Simulation summary

hybrid DFT (HSE06) predicts that Zr replacing Hf in tetragonal Hf4InSn (space group P4/mcc) (1 out of 16) has a density of electronic states g(E) within roughly 0.4 eV on either side of the Fermi level of 0.513 states/eV per atom.

DFT (r2SCAN) gives Nb replacing Ta in cubic TaFeCo4 (space group F-43m) (1 out of 4) a density of electronic states g(E) within roughly 0.4 eV on either side of the Fermi level of 1.033 states/eV per atom, a near-E_F spin polarization of -56.43 %, a total magnetic moment per cell of 34.53 μ_B and a highest spin magnetic moment among all atomic sites of 2.996 μ_B.

HSE03 gives trigonal HfZrCN (space group P3m1) a density of electronic states g(E) within roughly 0.4 eV on either side of the Fermi level of 0.198 states/eV per atom.

HISS gives hexagonal ErH3 a density of electronic states g(E) within roughly 0.4 eV on either side of the Fermi level of 0.004 states/eV per atom and a highest spin magnetic moment among all atomic sites of 2.945 μ_B.

DFT-PBEsol predicts that a neutral native Rb interstitial in tetragonal Rb2PdAgF6 (space group I4/mmm) (30-atom supercell) has a density of electronic states g(E) within roughly 0.4 eV on either side of the Fermi level of 0.216 states/eV per atom.

hybrid DFT (HSE06) gives cubic Ir8Al7Co (space group Fd-3m) (well-separated dopants) a density of electronic states g(E) within roughly 0.4 eV on either side of the Fermi level of 0.091 states/eV per atom, a near-E_F spin polarization of 7.45 %, a total magnetic moment per cell of 5.495 μ_B and a highest spin magnetic moment among all atomic sites of 2.387 μ_B.

AM05 gives Na replacing Sc in hexagonal ScTe (space group P63/mmc) (1 out of 16) a density of electronic states g(E) within roughly 0.4 eV on either side of the Fermi level of 0.630 states/eV per atom.

DFT (r2SCAN) gives a neutral Ni-on-Ru antisite defect in tetragonal LaNiRuGe2 (space group I-4m2) (25-atom supercell) a density of electronic states g(E) within roughly 0.4 eV on either side of the Fermi level of 0.639 states/eV per atom.

DFT-PBEsol predicts that a neutral Al vacancy (site 1 of 5) in Y2CuAl7 (space group P4mm) (30-atom cell) has a density of electronic states g(E) within roughly 0.4 eV on either side of the Fermi level of 0.340 states/eV per atom.

rev-vdW-DF2 predicts that Cd replacing Al (10-fold site) in orthorhombic PdAl2 (space group Pnma) (1 out of 16) has a density of electronic states g(E) within roughly 0.4 eV on either side of the Fermi level of 0.184 states/eV per atom.

r²SCAN+SOC predicts that Ga replacing Si (site 1 of 2) in monoclinic ordered MoCoGe0.25Si0.75 (space group C2) (1 out of 9) has a density of electronic states g(E) within roughly 0.4 eV on either side of the Fermi level of 0.671 states/eV per atom.

BEEF-vdW gives orthorhombic SnCd3TeSe3 (space group Fmm2) a density of electronic states g(E) within roughly 0.4 eV on either side of the Fermi level of 0.180 states/eV per atom.

HSE12s predicts that W substituting for Hf in Hf2Si (space group I4/mcm) (1 in 16) has a density of electronic states g(E) within roughly 0.4 eV on either side of the Fermi level of 0.323 states/eV per atom.

DFT-PBEsol gives a neutral missing W atom (site 2 of 2) in orthorhombic ordered TaW0.75Mo0.25 (space group Pmmm) (32-atom supercell) (remark: doubtful: the average over energy may be far from the value at the Fermi level itself, and can even change the other way) a density of electronic states g(E) within roughly 0.4 eV on either side of the Fermi level of 0.821 states/eV per atom.

DFT-PBEsol predicts that a neutral Mn-on-Ni antisite (site 1 of 5) in VMnNi14 (space group P4/mmm) (32-atom cell) has a density of electronic states g(E) within roughly 0.4 eV on either side of the Fermi level of 1.330 states/eV per atom, a near-E_F spin polarization of -19.04 %, a total magnetic moment per cell of 17.5 μ_B and a highest spin magnetic moment among all atomic sites of 3.021 μ_B.

HISS predicts that a neutral In vacancy in Hf3Rh2In3 (space group P31m) (48-atom cell) has a density of electronic states g(E) within roughly 0.4 eV on either side of the Fermi level of 0.351 states/eV per atom.